Calculated properties

## Ba2AgZn6Al [C2/m]
r²SCAN results
electrons per atom (filled shells, Ba 5p): 6.0
band centre from the Fermi level (filled shells, Ba 5p): -14.04 eV
electrons per atom (filled shells, Ag 4d): 9.8
band centre from the Fermi level (filled shells, Ag 4d): -5.18 eV
electrons per atom (filled shells, Zn 3d): 10
band centre from the Fermi level (filled shells, Zn 3d): -7.53 eV

## ThSi2-type ytterbium disilicide
r²SCAN results
electrons per atom (filled shells, Yb 5d): 2.1
band centre from the Fermi level (filled shells, Yb 5d): -4.13 eV
electrons per atom (filled shells, Yb 4f): 13.7
band centre from the Fermi level (filled shells, Yb 4f): -0.61 eV
electrons per atom (filled shells, Si 3p): 2.8
band centre from the Fermi level (filled shells, Si 3p): -4.36 eV

## alpha-thorium(IV) chloride
r2SCAN+rVV10 results
electrons per atom (filled shells, Th 6d): 2.0
electrons per atom (filled shells, Th 5f): 0.6
band centre from the valence band top (filled shells, Th 5f): -1.51 eV
electrons per atom (filled shells, Cl 3p): 5.3
band centre from the valence band top (filled shells, Cl 3p): -1.70 eV

## In2Sr3GeSi [Imm2]
r²SCAN results
electrons per atom (filled shells, Ge 4p): 3.7
band centre from the Fermi level (filled shells, Ge 4p): -1.88 eV
electrons per atom (filled shells, Si 3p): 3.7
band centre from the Fermi level (filled shells, Si 3p): -1.93 eV

## Al2Mg2S5 [P-3m1]
r2SCAN+rVV10 results
electrons per atom (filled shells, Al 3p): 1.6
electrons per atom (filled shells, S 3p): 5.0
band centre from the valence band top (filled shells, S 3p): -2.69 eV

## GaCd2AgSe4 [Pm]
r2SCAN+rVV10 results
electrons per atom (filled shells, Ga 4p): 1.7
electrons per atom (filled shells, Se 4p): 4.9
band centre from the Fermi level (filled shells, Se 4p): -3.44 eV

## AlTa [Cmcm]
r²SCAN results
electrons per atom (filled shells, Ta 5d): 4.1
band centre from the Fermi level (filled shells, Ta 5d): -2.26 eV
electrons per atom (filled shells, Al 3p): 2.3
band centre from the Fermi level (filled shells, Al 3p): -3.74 eV

## C15H10O3 [Cc]
r2SCAN+rVV10 results
electrons per atom (filled shells, C 2p): 2.7
band centre from the valence band top (filled shells, C 2p): -5.24 eV
electrons per atom (filled shells, H 1s): 0.7
band centre from the valence band top (filled shells, H 1s): -6.31 eV
electrons per atom (filled shells, O 2p): 4.4
band centre from the valence band top (filled shells, O 2p): -4.59 eV